Calculated properties

Compound  Space group  Theory  Isotropic average of the static dielectric tensor  Average polar optical phonon (POP) energy [meV]  Average phonon energy ⟨ħω⟩ [meV]  observed
monoclinic GaAlO3  C2/m  r²SCAN  9.5  85  56  -
cubic Cu3N  -  r²SCAN  12.9  84  33  -
Cu2 Se4 Si1 Zn1  Pmn21  r²SCAN  10.1  29  21  -
orthorhombic ZnGeN2  Pna21  r²SCAN  10.0  85  52  -
Al2 Fe3 Si3  P-1  r²SCAN  44.1  50  39  -
Ag1 Al1 S4 Zn2  I-42m  r²SCAN  8.3  42  28  -
Cu3 La3 Sb4  I-43d  r²SCAN  27.4  17  15  -
Cd1 Te1  P6422  r²SCAN  17.6  14  12  Cd1 Te1 (zincblende, F-43m): static permittivity = 10.2 (300 K)